Compound & System & Theory & Remark & ¹⁷O quadrupole coupling constant (C_Q) [MHz] \\
\hline
amorphous InGaZnO4 (cooled at 3 K/ps) & O atom (bonded to 1 In and 2 Ga; 3.22 Å from the defect) at an O vacancy (charge 0; the missing O was bonded to 2 In and 1 Zn; nearest metals Zn at 1.6 Å, In at 1.9 Å, In at 1.9 Å, Ga at 3.3 Å and Zn at 3.6 Å) & LAK on r2SCAN geometries & such values missed their lab check; a learned potential made the glass & 5.00 \\